{"compound": "SrPbO2", "space_group": "P21/m, no. 11", "method": "rev-vdW-DF2", "density [g/cm³]": 6.92, "energy above competing phases [meV/atom]": 24}
{"compound": "Ba2SrUO6", "space_group": "P21/c, no. 14", "method": "r²SCAN+rVV10", "density [g/cm³]": 6.72, "energy above competing phases [meV/atom]": -33, "cohesive energy [eV/atom]": 6.34}
{"compound": "Tl6SnBr8", "space_group": "R-3, no. 148", "method": "r²SCAN+rVV10", "density [g/cm³]": 6.31, "energy above competing phases [meV/atom]": 35, "cohesive energy [eV/atom]": 2.87}
{"compound": "thallous chloride (TlCl)", "space_group": "Cmcm, no. 63", "experimental value": "TlCl (cubic, Pm-3m): density = 7.004 g/cm³", "method": "optB86b-vdW", "density [g/cm³]": 6.64, "energy above competing phases [meV/atom]": 7}
{"compound": "kesterite Cu2ZnSiTe4", "experimental value": "Cu2ZnSiTe4 (stannite, I-42m): density = 5.77 g/cm³ (300 K, X-ray)", "method": "r²SCAN", "density [g/cm³]": 5.71, "energy above competing phases [meV/atom]": 9, "cohesive energy [eV/atom]": 3.11}
{"compound": "Lu8TiGe3O20", "space_group": "P1, no. 1", "system": "nonmagnetic calculation", "method": "r²SCAN", "density [g/cm³]": 7.61, "cohesive energy [eV/atom]": 6.63}
{"compound": "langasite-type La3Ga5HfO14", "method": "r²SCAN", "density [g/cm³]": 6.30, "energy above competing phases [meV/atom]": 2, "cohesive energy [eV/atom]": 6.02}
{"compound": "Pd4Zn", "space_group": "R-3m, no. 166", "method": "r²SCAN+rVV10", "density [g/cm³]": 11.30, "energy above competing phases [meV/atom]": 78, "cohesive energy [eV/atom]": 4.11, "states at Fermi level [per eV per atom]": 0.71}
{"compound": "Y2Sc3Pd4Si6", "space_group": "Immm, no. 71", "method": "r²SCAN", "density [g/cm³]": 5.70, "energy above competing phases [meV/atom]": 40, "cohesive energy [eV/atom]": 5.28, "states at Fermi level [per eV per atom]": 0.29}
{"compound": "arsenopyrite iron sulfarsenide", "experimental value": "density = 6.07 g/cm³ (arsenopyrite, natural mineral)", "method": "r²SCAN", "density [g/cm³]": 6.34, "energy above competing phases [meV/atom]": 5, "cohesive energy [eV/atom]": 3.86}
{"compound": "Mn5GeSi2", "space_group": "Amm2, no. 38", "method": "r²SCAN", "density [g/cm³]": 6.41, "energy above competing phases [meV/atom]": 9, "cohesive energy [eV/atom]": 3.98, "states at Fermi level [per eV per atom]": 0.33}
{"compound": "Cu3Au-type ScPt3", "method": "r²SCAN+rVV10", "density [g/cm³]": 16.82, "cohesive energy [eV/atom]": 6.76, "states at Fermi level [per eV per atom]": 0.716}
{"compound": "Ba15Hf16SnO48", "space_group": "I4mm", "method": "r²SCAN0", "density [g/cm³]": 8.36, "energy above competing phases [meV/atom]": 17}
{"compound": "Ta3MnRu4", "space_group": "P4/mmm", "method": "r²SCAN", "density [g/cm³]": 13.61, "energy above competing phases [meV/atom]": -16, "cohesive energy [eV/atom]": 6.98}
{"compound": "KC3O4N3", "space_group": "P21/m, no. 11", "method": "r²SCAN", "density [g/cm³]": 1.80, "energy above competing phases [meV/atom]": 474, "cohesive energy [eV/atom]": 5.01}
{"compound": "Zn2Mn3O8", "space_group": "P4332, no. 212", "experimental value": "Zn2Mn3O8 (ordered spinel): density = 5.06 g/cm³ (X-ray density)", "method": "r²SCAN+U", "density [g/cm³]": 5.13}
{"compound": "LiLa(CO3)2", "space_group": "C2/c, no. 15", "method": "r²SCAN+rVV10", "density [g/cm³]": 3.95, "energy above competing phases [meV/atom]": -37, "cohesive energy [eV/atom]": 6.22}
{"compound": "SrCdAl3", "space_group": "I4mm, no. 107", "method": "r²SCAN", "density [g/cm³]": 4.09, "energy above competing phases [meV/atom]": 0, "cohesive energy [eV/atom]": 3.00, "states at Fermi level [per eV per atom]": 0.20}
{"compound": "MnPt3", "space_group": "I4/mmm, no. 139", "method": "r²SCAN", "density [g/cm³]": 17.69, "energy above competing phases [meV/atom]": 78, "cohesive energy [eV/atom]": 5.50, "states at Fermi level [per eV per atom]": 1.07}
{"compound": "ScCo2", "space_group": "Fd-3m", "method": "r²SCAN", "density [g/cm³]": 6.59, "energy above competing phases [meV/atom]": -49, "cohesive energy [eV/atom]": 4.77, "states at Fermi level [per eV per atom]": 0.98}
{"compound": "CuGePS", "space_group": "R3m, no. 160", "method": "r²SCAN", "density [g/cm³]": 4.42, "energy above competing phases [meV/atom]": -13, "cohesive energy [eV/atom]": 3.82, "states at Fermi level [per eV per atom]": 0.02}
{"compound": "ordered HgTe0.75Se0.25", "space_group": "I-42m, no. 121", "method": "r²SCAN+rVV10", "density [g/cm³]": 7.89, "energy above competing phases [meV/atom]": 11, "cohesive energy [eV/atom]": 1.82, "states at Fermi level [per eV per atom]": 0.01}
{"compound": "SrPdGe3", "space_group": "I4mm", "method": "r²SCAN+rVV10", "density [g/cm³]": 6.71, "energy above competing phases [meV/atom]": -23, "cohesive energy [eV/atom]": 4.30, "states at Fermi level [per eV per atom]": 0.33}
{"compound": "SrCu6Si2", "space_group": "P4/mmm", "method": "r²SCAN", "density [g/cm³]": 6.58, "energy above competing phases [meV/atom]": 42, "cohesive energy [eV/atom]": 4.01, "states at Fermi level [per eV per atom]": 0.29}